Computed values

derived from Eliashberg theory (on r2SCAN's linear response, with PBEsol's spin-orbit correction) predicts that cubic Nb11W5 [#221] has a Bc(0 K) of 68 mT.
derived from Eliashberg theory (on r2SCAN's linear response, with PBEsol's spin-orbit correction) gives orthorhombic Ta3NbB [#63] (spin-orbit: if heavy) a Bc(0 K) of 61 mT.
derived from Eliashberg theory (on r2SCAN's linear response, with PBEsol's spin-orbit correction) predicts that orthorhombic CaTh2Bi3 [#71] has a Bc(0 K) of 0 mT.
derived from Eliashberg theory (on r2SCAN's linear response, with PBEsol's spin-orbit correction) predicts that orthorhombic TaW5 [#65] has a Bc(0 K) of 0 mT.
derived from Eliashberg theory (on r2SCAN's linear response, with PBEsol's spin-orbit correction) gives orthorhombic SrAu3In3 [#59] a Bc(0 K) of 2 mT.
derived from Eliashberg theory (on r2SCAN's linear response, with PBEsol's spin-orbit correction) predicts that A15 Nb3Te has a Bc(0 K) of 39 mT.
derived from Eliashberg theory (on r2SCAN's linear response, with PBEsol's spin-orbit correction) predicts that cubic HfZr3BN3 [#221] has a Bc(0 K) of 45 mT.